## chalcopyrite copper gallium diselenide, copper-site magnesium (Mg$_{\mathrm{Cu}}$), 1 out of 8
BLYP results
computed electronic gap between occupied and empty levels: 0.000 eV

## Ga5PAs2Sb2 in Imm2, (100) surface, 8.3 Å film
RPBE+D3 results
remark: doubtful: it includes the strain energy of another functional's geometry
surface energy per unit area: 0.65 J m-2